First-principles data

Pd2W(100) (Immm), 4.1 Å thick film; r²SCAN+SOC (remark: doubtful); N(E) within ~0.2 eV of EF: 1.090 states/eV per atom
NiMoNb2(110) (P4/mmm), 4.5 Å thick film; r²SCAN+rVV10; work function Φ: 4.35 eV
CoK5PoO2 (P4/mmm), Bi-on-Po substitution (Bi_Po), on 1 of 4 sublattice sites; EV93; net spin magnetic moment per cell: 9.001 μ_B; highest spin magnetic moment among all atomic sites: 1.927 μ_B
MoV (Pm-3m); PET-MAD-S 1.6 (machine-learned potential); bulk modulus B0: 170 GPa
Zn4Cu2Mg (I4/mmm), neutral Cu vacancy (V_Cu), pure-element reservoirs, 28-atom supercell; HSE06 (remark: doubtful: it includes the strain energy of another functional's geometry); defect formation enthalpy ΔHf: 1.05 eV
Co4WNb (P-3m1), neutral H interstitial defect (H_i), pure-element reservoirs, 36-atom supercell; HSE06 (remark: doubtful: it includes the strain energy of another functional's geometry); defect formation enthalpy ΔHf: 0.00 eV
Hg2Rh (P4/mmm), Mg-on-Hg substitution (Mg_Hg), on 1 of 16 sublattice sites; r²SCAN; N(E) within ~0.4 eV of EF: 0.382 states/eV per atom
NiSn2F6 (P-3), sheet, layer number N = 1; HISS; direction-averaged hole mass mh (harmonic mean): 4.608 m_0; highest spin magnetic moment among all atomic sites: 1.815 μ_B
Rh6SrGeAs3 (P-6m2); v2-sregTM; N(E) within ~0.4 eV of EF: 0.469 states/eV per atom
rock-salt GaN (Fm-3m), Al substituting for Ga, 6.25% Al; GW (G0W0@r²SCAN); calculated largest gap near EF: 1.906 eV; calculated gap between the highest occupied and lowest unoccupied levels: 1.906 eV [experiment: undoped GaN (phase not stated): band gap = 3.4 eV (direct, approximate)]
CrRbSe2(11-20) (P-3m1), 3.8 Å thick film; optB86b-vdW+U+SOC (remark: doubtful: it includes the strain energy of another functional's geometry); surface energy: 0.54 J/m²
Pd3PtSr2Si4 (C222), neutral N interstitial defect (N_i), periodic cell with 30 atoms; r²SCAN; N(E) within ~0.4 eV of EF: 0.391 states/eV per atom
La8As4Sb3P (I4/mmm); r²SCAN; ΔHf: -1.69 eV per atom
In7AlSb8 (Amm2), neutral Al-on-Sb antisite (site 4 of 4), 32-atom cell, from the pure elements; LDA (remark: doubtful: it includes the strain energy of another functional's geometry); defect formation enthalpy ΔHf: 1.85 eV
Pt3Ni2Al (Cmmm), (010) surface, 17.4 Å film; r²SCAN; net magnetic moment μ: 0.37 μB/atom
AlInS3 (P63/mmc), neutral In self-interstitial (In_i), periodic cell with 30 atoms; r²SCAN (remark: doubtful); net spin magnetic moment per cell: 0.000 μ_B; highest spin magnetic moment among all atomic sites: 0.000 μ_B
Ga2In2BAs5 (I-4m2), P-on-As substitution (P_As) (next to 4 Ga), on 1 of 25 sublattice sites; optB88-vdW; calculated gap between the highest occupied and lowest unoccupied levels: 0.000 eV
InNaK2Sb2 (Cmce), neutral In vacancy (V_In), periodic cell with 24 atoms; r²SCAN; calculated largest gap near EF: 0.585 eV; calculated gap between the highest occupied and lowest unoccupied levels: 0.187 eV
cubic ZrC; LDA; N(E) within ~0.4 eV of EF: 0.162 states/eV per atom
Hf3ZrS4Se4 (P2/m), Te substituting for Se (next to 3 Hf), 1 in 8; r²SCAN0; calculated largest gap near EF: 1.768 eV; calculated gap between the highest occupied and lowest unoccupied levels: 1.768 eV
Ni2Fe (P-62m), neutral Fe vacancy (V_Fe) (site 1 of 2), supercell size: 27 atoms, chemical potential limit: Fe-rich; r²SCAN; defect formation enthalpy ΔHf: 1.39 eV
TiCoAgAl (P4mm), neutral Co vacancy, 32-atom cell, from the pure elements; r²SCAN (remark: doubtful: the cells may be in different spin or electronic states, so their differences needn't come from the stated change); defect formation enthalpy ΔHf: 0.49 eV
TiWO4(110) (I41md), 9.5 Å thick film; GGA-PBEsol; N(E) within ~0.2 eV of EF: 0.473 states/eV per atom
CoTi3S6 (R-3); MVS; N(E) within ~0.2 eV of EF: 0.529 states/eV per atom
Cr2V3(001) (I4/mmm), 21.8 Å thick film; HSE06 (remark: doubtful: it includes the strain energy of another functional's geometry); surface energy: 2.58 J/m²
Zn3Mg3S2Te4 (P1), Bi-on-Mg substitution (Bi_Mg) (next to 2 S and 2 Te), on 1 of 9 sublattice sites; r²SCAN+D3(BJ)-ATM (remark: doubtful: it includes the strain energy of another functional's geometry); energy of substitution: 3.41 eV
pyrite-type IrO2; SCAN+rVV10; N(E) within ~0.4 eV of EF: 0.608 states/eV per atom
Nb3Ir (Pm-3n), Mn substituting for Nb, 1 in 24; GGA-PBEsol; energy of substitution: 0.67 eV
GaCoFe(100) (I4mm), 4.3 Å thick film; PBEsol+DMFT; largest long-lived d-shell local moment in the paramagnetic state: 2.608 μ_B; largest instantaneous d-electron local moment: 2.789 μ_B
Mg3Au4Zn (P4/mmm), (110) surface, 11.5 Å film; rev-vdW-DF2 (remark: doubtful: it includes the strain energy of another functional's geometry); surface energy: 1.03 J/m²
SnGaMg4(101) (P4/mmm), 15.2 Å thick film; GGA-PBEsol; work function Φ: 3.67 eV
Nb2PtNi (I4/mmm); r²SCAN; N(E) within ~0.4 eV of EF: 0.704 states/eV per atom